Computed values

Cu2Ga2Te3S (#5) | HSEsol | theoretical direct gap E_g^dir: 1.49 eV | theoretical band gap including spin-orbit coupling: 1.34 eV | crystal density: 5.81 g/cm³ | decomposition energy (negative if stable): 29 meV/atom
ZnNiF6 (#148) | HSE06 | theoretical direct gap E_g^dir: 3.70 eV
MgCd3Se4 (#215) | HSE06 | theoretical direct gap E_g^dir: 2.00 eV
Y2CS (#166) | r2SCAN | theoretical direct gap E_g^dir: 0.37 eV